DFT results

MgNa4Si2Se6 in C2, No. 5; SevenNet-l3i5 (machine-learned potential); mean atomic volume: 24.4 Å3/atom
Cu2SeTe in I-42d; r2SCAN; mean atomic volume: 22.4 Å3/atom
Y2MgCaO8 in Cm, No. 8; PBEsol; mean atomic volume: 12.6 Å3/atom
Ir2VTiY in F222, No. 22; MACE-MPA-0 (machine-learned potential) (remark: doubtful: it relaxed to a cell whose proportions differ from the given one's by over 8%); mean atomic volume: 18.7 Å3/atom
Cu2CoZr in Fmmm, No. 69; HSE06; mean atomic volume: 13.5 Å3/atom
Hf3Co2Ge4 in C2/m, No. 12; PET-OMat-S (machine-learned potential); mean atomic volume: 16.3 Å3/atom
Cr8V in I4/mmm, No. 139; MACE-MPA-0 (machine-learned potential); mean atomic volume: 12.0 Å3/atom
Ta3W3SiGe2 in P-6; r2SCAN; mean atomic volume: 15.8 Å3/atom
CoPtSi in P4/nmm; SevenNet-l3i5 (machine-learned potential); mean atomic volume: 12.9 Å3/atom
CdZn5Hg4S6Te4 in Cm, No. 8; PBEsol; mean atomic volume: 25.5 Å3/atom
LiAgPbMnCl6 in R3; PET-OMat-S (machine-learned potential); mean atomic volume: 25.7 Å3/atom
Cd2Ir2Al3Sn in Cm; PET-MAD-S 1.6 (machine-learned potential); mean atomic volume: 18.1 Å3/atom
Co4RuFeSc2C2 in I4/mmm, No. 139; PBEsol; mean atomic volume: 11.1 Å3/atom
BiGaSe2Te in P3m1, No. 156; r2SCAN+D3(BJ); mean atomic volume: 26.9 Å3/atom
Co4NbTi5 in P4/mmm, No. 123; r2SCAN; mean atomic volume: 14.2 Å3/atom
Pd3PtSi4 in Pm; MACE-MPA-0 (machine-learned potential); mean atomic volume: 14.8 Å3/atom